Simulation summary

PET-OMat-S (machine-learned potential) run on sodium titanium arsenide (NaTiAs) (No. 129) finished: cell volume per atom = 21.4 Å³ per atom
GGA-PBE run on stannite Cu2HgSnSe4 (No. 121), +1.5% shear strain between [001] and [110] finished: strain energy Es = 0.519 meV atom⁻¹, shearing stress (τ) = 0.426 GPa
PET-MAD-S 1.6 (machine-learned potential) run on hafnium silicide (HfSi) (No. 63) finished: heat of formation = -0.45 eV/atom [measured: HfSi (Pnma): formation enthalpy = -142 kJ/mol (298 K)]
HSE06@PBE run on cadmium yttrium niobium oxide (Cd2YNbO6) (No. 9) finished: calculated band-gap energy = 4.12 eV
DFT-LDA run on matlockite-type BaFCl (P4/nmm) finished: calculated band-gap energy = 5.07 eV
GGA-PBE run on RuCoH3 (Cmcm), on the lattice of ZrCoH3 finished: calculated band-gap energy = 0.00 eV
DFT-LDA run on ordered Fe3Ge0.5Si0.5 (No. 123) (remark: doubtful: it includes the strain energy of another functional's geometry) finished: heat of formation = -0.17 eV/atom
MACE-MPA-0 (machine-learned potential) run on ordered Ti2In0.5Al0.5P (No. 187) (remark: without LO-TO splitting) finished: maximum zone-center phonon frequency (no LO-TO splitting) = 384 cm-1
GGA-PBE run on iron iridium nickel germanide (FeIr2Ni4Ge) (No. 123), -1.5% biaxial strain in the (100) plane finished: magnetic moment per atom = 0.68 Bohr magnetons per atom
GGA-PBEsol run on sodium tantalum bismuth oxide (Na2TaBiO6) (No. 123) (remark: doubtful) finished: near-Fermi-level density of states (DOS, window half-width ≈ 0.2 eV) = 0.148 states/eV per atom
PET-OMAD-S+D3(BJ) (machine-learned potential) run on cesium potassium sulfide (CsKS) (No. 216) finished: bulk modulus B0 = 18 GPa
GGA-PBEsol run on InB3P4 (P-43m) finished: crystal density = 3.855 g/cc, average nearest-neighbor distance = 2.088 angstrom, unit-cell edge length a = 4.888 angstrom, average P-site bond length (3 nearest neighbors) = 2.052 angstrom
LAK run on Ge2ZrSnO6 (No. 160), +2% biaxial strain in the (10-10) plane finished: effective mass of electrons = 0.77 mₑ
GFN1-xTB (tight binding) run on Ge5Sn7 (No. 25) finished: Voigt–Reuss–Hill shear modulus = 18.96 GPa, modulus of elasticity (Hill average) = 51.78 GPa
GGA-PBEsol run on anti-K2NiF4-type Ca4As2O, +2% uniaxial strain along [001] finished: cell volume per atom = 22.5 Å³ per atom
GGA-PBE run on Be4CuAl intermetallic (No. 216), -3% biaxial strain in the (110) plane finished: cell volume per atom = 9.2 Å³ per atom
Stillinger-Weber (force field) run on Cd2ZnSeTe2 (No. 156), +1.5% biaxial strain in the (0001) plane, other dimensions held (remark: without LO-TO splitting) finished: maximum zone-center phonon frequency (no LO-TO splitting) = 261 cm-1
MACE-MPA-0 (machine-learned potential) run on Nb2TaCN2 (P3m1) finished: lowest optical phonon frequency at Γ (imaginary shown as negative) = 111.8 cm-1
PBE+U run on ordered ZnS0.5Se0.5 (No. 156), +0.5% biaxial strain in the (0001) plane finished: hole effective mass (harmonic mean over directions) = 0.360 mₑ, strain energy Es = 0.422 meV atom⁻¹, mean biaxial stress (tension positive) = 0.643 GPa
PBE+D3(BJ) run on titanium rhenium sulfide (TiReS4) (No. 187), at 2 GPa finished: unit-cell edge length a = 3.229 angstrom, cell parameter along the c axis = 11.29 angstrom, crystal density = 5.901 g/cc, average nearest-neighbor distance = 2.395 angstrom, average Ti-site bond length (6 nearest neighbors) = 2.403 angstrom
MACE-MPA-0 (machine-learned potential) run on lanthanum yttrium scandium oxide (LaY2ScO6) (No. 156) finished: heat of formation = -3.55 eV/atom
PET-OMAD-S (machine-learned potential) run on MgGeN2 (No. 14), -2% biaxial strain in the (010) plane finished: strain energy Es = 5.588 meV atom⁻¹, mean biaxial stress (tension positive) = -3.430 GPa
r2SCANh run on vacancy-ordered double perovskite Cs2SnCl6 finished: calculated band-gap energy = 3.96 eV [measured: band gap = 3.9 eV (vacancy-ordered double perovskite)]
MACE-MPA-0 (machine-learned potential) run on zirconium niobium oxide (ZrNbO4) (No. 115) finished: lowest optical phonon frequency at Γ (imaginary shown as negative) = 39.66 cm-1